First-principles data

Calculations on the neutral point defect Ni_Ru in RuNi [R-3m, no. 166] (32-site supercell) with LDA yield an average DOS within approximately ±0.4 eV of the Fermi level of 1.395 states/eV per atom. With GGA-PBE, we obtain for As substituting for Si (6-fold site) in IrNi3Ge2Si2 [Pm] (25% As) an average DOS within approximately ±0.4 eV of the Fermi level of 0.340 states/eV per atom. With r2SCAN+rVV10, we obtain for the neutral point defect V_O (site 1 of 4) in W2RuIrO8 [Cmm2, no. 35] (24-site supercell) (remark: doubtful) an average DOS within approximately ±0.4 eV of the Fermi level of 0.355 states/eV per atom. With GGA-PBEsol, we obtain for a neutral Zr vacancy in Zr3TiC4 [Pm-3m] (32-atom cell) an average DOS within approximately ±0.4 eV of the Fermi level of 0.261 states/eV per atom. Calculations on Li substituting for Cu in CoNiCu [P3m1] (25% Li) with WC yield an average DOS within approximately ±0.4 eV of the Fermi level of 1.034 states/eV per atom, a spin polarization near the Fermi level of -62.32 %, a net spin magnetic moment per cell of 8.355 Bohr magnetons and a maximum spin magnetic moment on a single atom of 1.570 Bohr magnetons. Calculations on the neutral point defect V_Co (site 1 of 2) in Co3NiSi8 [Cmmm, no. 65] (24-site supercell) with AM05 yield an average DOS within approximately ±0.4 eV of the Fermi level of 0.263 states/eV per atom. With r²SCAN, we obtain for the point defect Ba_Sr in Sr2Pt5Cd5 [Amm2, no. 38] (25% Ba doping) an average DOS within approximately ±0.4 eV of the Fermi level of 0.385 states/eV per atom. Calculations on Cu3InGa2S3Se3 [P31m, no. 157] with r²SCAN yield an average DOS within approximately ±0.4 eV of the Fermi level of 0.223 states/eV per atom. Calculations on the point defect Zn_Cu in Be2Cu [Fd-3m, no. 227] (1-in-8 replacement) with revPBE yield an average DOS within approximately ±0.4 eV of the Fermi level of 0.169 states/eV per atom. Calculations on a sheet of FeI2 (under +0.5% of biaxial strain in its plane) with WC (remark: not the ground state) yield an average DOS within approximately ±0.4 eV of the Fermi level of 0.982 states/eV per atom, a spin polarization near the Fermi level of -91.66 % and a maximum spin magnetic moment on a single atom of 3.454 Bohr magnetons. Calculations on Ni2As [P-62m, no. 189] with GGA-PBEsol yield an average DOS within approximately ±0.4 eV of the Fermi level of 0.582 states/eV per atom. With BLYP, we obtain for the point defect Bi_Si in WSiC2 [P6_3mc, no. 186] (25% Bi doping) an average DOS within approximately ±0.4 eV of the Fermi level of 0.347 states/eV per atom. Calculations on Hf substituting for Zr in Zr2BC [R-3m] (1 in 14) with GGA-PBE yield an average DOS within approximately ±0.4 eV of the Fermi level of 0.389 states/eV per atom. With GGA-PBEsol, we obtain for the point defect Pt_Au in AuCu3 [P-6m2, no. 187] (11.1% Pt doping) (remark: doubtful) an average DOS within approximately ±0.4 eV of the Fermi level of 0.305 states/eV per atom. With r²SCAN, we obtain for the neutral point defect Ti_Nb in Ti2TaNbC4 [R3m, no. 160] (32-site supercell) an average DOS within approximately ±0.4 eV of the Fermi level of 0.271 states/eV per atom. Calculations on NaCu2 [Fd-3m, no. 227] with PBEsol+SOC yield an average DOS within approximately ±0.4 eV of the Fermi level of 0.285 states/eV per atom. With GGA-PBE, we obtain for InBPAs [P3m1, no. 156] an average DOS within approximately ±0.4 eV of the Fermi level of 0.079 states/eV per atom. With r2SCAN+D3(BJ), we obtain for KRb3Bi8 [P-4m2, no. 115] an average DOS within approximately ±0.4 eV of the Fermi level of 0.500 states/eV per atom. Calculations on the point defect Sr_K in KBi2 [I4_1/amd, no. 141] (+3.6% equibiaxial strain parallel to (001), Sr doping level 25%) with PBEsol+D3(BJ) (remark: doubtful) yield an average DOS within approximately ±0.4 eV of the Fermi level of 0.405 states/eV per atom. Calculations on the neutral point defect S_Se (next to 3 Mo) in MoVS2Se2 [P3m1, no. 156] (24-site supercell) with GGA-PBE yield an average DOS within approximately ±0.4 eV of the Fermi level of 0.277 states/eV per atom, a spin polarization near the Fermi level of -22.91 %, a net spin magnetic moment per cell of 3.339 Bohr magnetons and a maximum spin magnetic moment on a single atom of 0.776 Bohr magnetons. With PW91, we obtain for BaSrSi12 [Amm2, no. 38] an average DOS within approximately ±0.4 eV of the Fermi level of 0.299 states/eV per atom and a ΔH_mix relative to SrSi6 (Cmcm) and BaSi6 (Cmcm) of 0.643 meV per atom. Calculations on the neutral point defect V_Zr in Zr2InC MAX phase (32-site supercell) with GGA-PBE yield an average DOS within approximately ±0.4 eV of the Fermi level of 0.474 states/eV per atom. Calculations on B2 NiMn with r²SCAN yield an average DOS within approximately ±0.4 eV of the Fermi level of 0.464 states/eV per atom, a spin polarization near the Fermi level of -37.23 % and a maximum spin magnetic moment on a single atom of 3.778 Bohr magnetons. With GGA-PBEsol, we obtain for NbMoCN [P3m1, no. 156] an average DOS within approximately ±0.4 eV of the Fermi level of 0.312 states/eV per atom.